Simulation summary

HSE run on amorphous Hf0.5Zr0.5O2 on an amorphous SiO2 substrate, Zr atom (bonded to 6 O at 2.03 to 2.63 Å; 4.4 Å from the defect's centre; 6.0 Å into the amorphous Hf0.5Zr0.5O2 from the interface) at interstitial H (charge +1; 4.6 Å into the amorphous Hf0.5Zr0.5O2 from the interface) in a stack (remark: one small model of the interface) finished: intrinsic-atomic-orbital (IAO) charge of Zr (ground state) = 1.64 e